Computed values

Q: What does r²SCAN give for Fe5Rh3 (Im-3m, cubic)?
A: The net magnetic moment is 2.31 μB/atom.

Q: What does HSE06 give for CaCd2As2 (P-3m1)?
A: The net magnetic moment is 0.00 μB/atom.

Task: estimate the r²SCAN result for ScHf4Ga4Sb (Pmmn, orthorhombic).
Answer: net magnetic moment 0.00 μB/atom

Q: What does GGA-PBE give for SrMgH4 (Cmc21, orthorhombic)?
A: The net magnetic moment is 0.00 μB/atom.

Q: What does r2SCAN+U give for LiNiPO4 (lithium nickel phosphate) (Imma, orthorhombic)?
A: The net magnetic moment is 0.00 μB/atom.

Q: What does r²SCAN give for BaCrRuH7 (P42/mmc)?
A: The net magnetic moment is 0.30 μB/atom.

Task: estimate the r²SCAN result for Pt8B (Fm-3m, cubic).
Answer: net magnetic moment 0.00 μB/atom

Task: estimate the r2SCAN+rVV10 result for ThCr2Si2-type BaZn2P2.
Answer: net magnetic moment 0.00 μB/atom

Task: estimate the r²SCAN result for CsRbAt2 (P4/mmm, tetragonal).
Answer: net magnetic moment 0.00 μB/atom

Q: What does r²SCAN give for CsAu2TaSe4 (P2, monoclinic)?
A: The net magnetic moment is 0.00 μB/atom.

Q: What does r2SCAN+rVV10 give for Zr3Pt3Sb4 (I-43d, cubic)?
A: The net magnetic moment is 0.00 μB/atom.

Q: What does GGA-PBE give for Ca2YTe3 (P63/mcm, hexagonal)?
A: The net magnetic moment is 0.00 μB/atom.

Task: estimate the r2SCAN+U result for Sr3MnSnO7 (I4mm).
Answer: net magnetic moment 0.00 μB/atom

Q: What does r2SCAN+D4 give for NbI3Br2 (C2/m)?
A: The net magnetic moment is 0.00 μB/atom.

Q: What does r²SCAN give for La4C (Pm-3m)?
A: The net magnetic moment is 0.37 μB/atom.

Task: estimate the r2SCAN+rVV10 result for PdCl3 (palladium(III) chloride) (P3112, trigonal).
Answer: net magnetic moment 0.00 μB/atom

Task: estimate the HSE06 result for spinel manganous ferrite.
Answer: net magnetic moment 0.71 μB/atom
Measurements on it find a saturation moment per atom of 0.714 μB (spinel).

Q: What does r²SCAN give for Ba2YIrO6 (Fm-3m, cubic)?
A: The net magnetic moment is 0.20 μB/atom.

Q: What does r²SCAN give for RuTeSe (Pmn21, orthorhombic)?
A: The net magnetic moment is 0.00 μB/atom.

Q: What does HSE06 give for Sr2ZnAs2 (Cmc21, orthorhombic)?
A: The net magnetic moment is 0.00 μB/atom.

Task: estimate the HSE06 result for Pa8Ni6In (R-3, rhombohedral).
Answer: net magnetic moment 0.00 μB/atom

Task: estimate the r²SCAN result for Ba4Fe4O9 (Fmmm, orthorhombic).
Answer: net magnetic moment 0.00 μB/atom

Task: estimate the r2SCAN+rVV10 result for TaNiGa (Cmcm, orthorhombic) (remark: the magnetic order is undecided).
Answer: net magnetic moment 0.28 μB/atom

Task: estimate the r²SCAN result for K2NaRhF6 (Cc, monoclinic).
Answer: net magnetic moment 0.00 μB/atom